At the PBEsol at r2SCAN's lattice level, a Si-for-Al substitution (SiAl) in AlN (defect charge -1, Cs point symmetry) shows an interatomic distance d_Si–N from the defect Si, averaged over 3 adjacent N atoms of 1.825 angstrom.
At the HSE06 ΔSCF on r2SCAN+rVV10 geometries level, an O atom (bonded to H and C, and to Hf of the surface; donating an H bond to F) of intact adsorbed MeOH on amorphous HfO2 with 6.7 F per nm² (coverage 0.84 per nm²) (remark: not checked against measurements; one small patch, and a learned potential made the glass; the surface is metastable, as it has a lower form; a bond of the surface opens) shows an O 1s BE shift from O bonded to H and C in methanol vapor of 0.46 eV.
According to LAK on r2SCAN geometries, an O atom (of a hydroxyl; neighbours Zn at 1.92 Å (which has 4 O), Zn at 2.04 Å (4 O), In at 2.35 Å (6 O); H at 1.000 Å; 1.0 Å from the defect) at interstitial H (charge -1; as a hydroxyl; nearest metals Zn at 2.3 Å, Zn at 2.4 Å, In at 2.8 Å, Zn at 3.0 Å and In at 3.0 Å) in amorphous In-Zn oxide (In:Zn = 1:2) (remark: such values missed their lab check; a learned potential made the glass; it may ionize in a larger cell; metals trap two of the electrons, and in HSE06 such forms are almost never as stable as charge +1) has a ¹⁷O quadrupole coupling constant (C_Q) of -4.29 MHz and an asymmetry ηQ of the quadrupole coupling tensor of 0.30.
At the DD-r2SCAN level, Al on Ga's site next to Zn on Ga's site in wurtzite GaN (space group P63mc) (net spin 1 μB at charge 0 and 0 μB at charge -1) (remark: such values missed their lab check) shows a photon energy of vertical emission on electron capture at charge 0, if radiative of 2.37 eV and a vertical excitation energy from the VBM to the defect level, initial charge state 0 of 1.32 eV.
According to ωB97M-V/SMD//B3LYP-D4, the aqueous cleavage of the Si-O bond of Si(OH)2-O in the ring Si(OH)2O(SiH2O)2 (a cluster model of strained SiO2) by HF2⁻ with NH4⁺ (reactants plus 3 explicit H2O, preformed etchant complex conc. 1 M, associative mechanism) (remark: this method missed its lab check) has a Gibbs free energy barrier at 25 °C (largest rise from the reactants or any preceding minimum) of 54.8 kJ/mol and a lg(k/s⁻¹) per bond from Eyring theory at 25 °C and c(preassociated etchant) = 1 mol/L of 3.2.
At the optB86b-vdW on r2SCAN geometries level, In impurity in MoN (space group No. 62) (chemical potentials bounded by the elemental phases or spontaneous vacancy formation, competing compounds not considered) (remark: the same calculation in r2SCAN missed its lab check; the perfect host can distort, which makes this less sure; this route is in doubt) shows an activation energy for Mo-vacancy-mediated diffusion at equilibrium under Mo-rich conditions, referenced to the most stable site of 3.57 eV and a Q (V_Mo mechanism, equilibrium, N-rich, from the most stable site) of 2.50 eV.
At the DD-r2SCAN level, the Sc-Si pair (ScSi–SiC) in 4H-SiC (space group No. 186) (ground-state structure at each charge state q) (remark: not checked against measurements) shows a P_min (q = +1, EF at VBM), lowest principal value of the elastic dipole tensor Pij (P > 0 for expansion) of 12.0 eV, an intermediate principal component of the defect elastic dipole in charge state +1, Fermi energy at the valence-band maximum, positive for a defect that expands the host of 29.2 eV and a maximum principal elastic dipole, charge +1, EF − E_VBM = 0 (positive for expansion) of 37.0 eV.
At the HSE06 hybrid DFT level, a near-interfacial V_Si center in a Si4O5N2-on-Si(001) stack (2.1 Å from interface 1 into the Si, bonded to 4 Si atoms) (remark: one site in one model; this method missed its lab check) shows a Fermi contact coupling of 29Si at the atom carrying the most spin, charge state +1 of -380.8 MHz.
At the DD-PBE0 on HSE06 geometries level, a Se-for-O substitution (SeO) in baddeleyite (ZrO2) (charge -1, spin 1/2, on the O site with 3 Zr at a mean 2.09 Å, about C1 symmetry, nucleus: Zr with 7 O at 2.04 to 2.34 Å and 1 Se at 3.42 Å, 4.03 Å from the atom with the most spin) (remark: hardly checked against measurements for such a metal; the orbital term is left out, and may be large; the isotropic part lacks core polarization) shows a b(⁹¹Zr) (axial hf coupling, A∥ = a + 2b) of 0.91 MHz.
According to HSE06 on r2SCAN+rVV10 geometries, wurtzite GaN with P on 4.17% of the anion sites (stress-free, Ga48P2N46 cell, uniform polarization reversal through the layered hexagonal structure) has a computed bandgap energy (at the transition state) of 2.5 eV.
According to HSE06 hybrid DFT, C on Al's site next to a vacancy of Al in α-Al2O3 (space group R-3c) (in its lowest form at each charge) (remark: not checked against measurements) has a V_rel (q = -1, EF = VBM) of 5.8 Å³ and a relaxation volume for q = -1, EF at the CBM of -2.4 Å³.
According to r2SCAN ΔSCF on r2SCAN+rVV10 geometries, a B atom (bonded to 3 Cl, and to 3 Co of the surface) of intact adsorbed BCl3 on uncovered (0001) face of cobalt (surface coverage 1.19 nm⁻²) (remark: its lab check passed, but had no case like this; at best metastable, as a reacted form is lower) has a binding energy of the B 1s photoemission line (zero at the Fermi level, calibrated using one measured line) of 191.50 eV.
According to r2SCAN meta-GGA, an O atom (neighbours Ga at 1.90 Å (which has 5 O), Zn at 2.05 Å (4 O), Zn at 2.06 Å (4 O), In at 2.16 Å (7 O)) in amorphous In-Ga-Zn oxide (In:Ga:Zn = 4:1:1) (defect-free, quenched sample 6) (remark: not checked against measurements; a learned potential made the glass) has an initial-state contribution to the O 1s binding energy shift from the average over O atoms in the defect-free film of -0.08 eV.
At the optB88-vdW//rev-vdW-DF2 level, the reaction CCCC(CF2)O* → CCCC(CF)O* + F* on Al/Cu-terminated η2-CuAl(001) (axes b < c < a) (remark: the same calculation in rev-vdW-DF2 missed its lab check; the saddle has no imaginary mode on a rigid slab; the saddle is mainly another motion than the bond's breaking) shows an activation energy (Ea) relative to the adsorbed reactant state of 0.23 eV.
According to HSE06 hybrid DFT, H_i in the interfacial region of HfO2 on Si(001) (0.2 Å into the Si from interface 1, the upper (001) face of Si against HfO2, bonded to 1 O at charge +1, bonded to 2 Hf at charge -1) (remark: one site in one model; one charge is only metastable; its depth differs with its charge; this method missed its lab check) has an E(+1/-1) − EV, with EV of Si of 1.43 eV, a trap level depth Ec − Et for the +1/-1 transition, relative to Ec of silicon of -0.30 eV, an E(+1/-1) − EV, with EV of amorphous HfO2 of 3.60 eV and a thermodynamic transition level (+1/-1), energy below the conduction band minimum of amorphous HfO2 of 1.95 eV.
According to r2SCAN+rVV10//rev-vdW-DF2, NH2(ads) on Ru(10-15) precovered with cyclopentadienyl (Cp) groups at 1.8 per nm² (periodic surface cell of 1.69 square nanometres) (remark: the same calculation in rev-vdW-DF2 missed its lab check on clean surfaces; the clean surface's cell may differ in width) has a change in E_ads with respect to the pristine surface (positive = less strongly bound) of 0.17 eV.